Computed values

We ran PBE+D3(BJ) on CdI2-type tin diselenide ((0001) in-plane biaxial strain of -1%) and found that its min. optical phonon freq. at Γ (imag. as negative) is 123.2 1/cm.